- monoclinic PdNi₇Ge₇Si (Pm, monoclinic), (001) biaxial strain, ε = +1.6%: GGA-PBEsol D(E) averaged from about 0.4 eV below to about 0.4 eV above EF 0.344 states/eV per atom
- ZrTa (R-3m): GGA-PBEsol computed electronic band gap 0.00 eV
- tetragonal MoNi₄ (I4/m, tetragonal), (001) biaxial strain, ε = +1.5%: PET-OMat-S (machine-learned potential) E(ε) − E(0) 3.712 meV/atom, avg. in-plane stress (+ = tension) 3.327 GPa
- monoclinic PtV₂P₂Br₂ (C2/m, monoclinic), +2% [100] uniaxial strain, lateral dimensions fixed: GGA-PBE mean nearest-neighbour (NN) spacing 2.428 angstrom, shortest V–X distance (X in the first shell) 2.322 angstrom, longest V–neighbour distance in the first coordination sphere 2.383 angstrom